First-principles data

Compound	Space group	Functional	Harmonic mean of the directional hole effective masses [m_e]	Voigt–Reuss–Hill shear modulus [GPa]	Isotropic Young's modulus in the Voigt–Reuss–Hill (VRH) scheme [GPa]	ν_H	Polycrystalline longitudinal sound velocity [km s⁻¹]
CsGeSe3	P-1	DFT-PBEsol	1.266	7.56	19.26	0.274	2.320